{"compound": "InAuTi4C2", "space_group": "No. 187", "method": "r2SCAN", "density of states within about 0.2 eV of the Fermi level [states/eV per atom]": 0.664}